Calculated properties

When an ordered monolayer of the thiol C11H22S (R-SH → RS* + H*, R = undec-10-enyl, H* on a surface anion) on clean monoclinic HfO2(001) (grafting density 2.53 molecules/nm², 2 per simulation cell) is calculated with rev-vdW-DF2 (remark: includes a rearrangement of the surface), the number of gauche defects in the chains is 0 per cell, the average number of molecule–surface bonds is 1 per molecule and the mean d(S_mol–Hf_surf) is 2.49 angstrom.